{"compound": "rhombohedral Cd5Zn2Se7", "space_group": "R3m, rhombohedral", "system": "+1% (0001) biaxial strain", "method": "DFT (r2SCAN)", "calculated band gap E_g [eV]": 1.08}
{"compound": "cubic CsKWBr6", "space_group": "F-43m, cubic", "method": "HISS", "calculated band gap E_g [eV]": 0.00}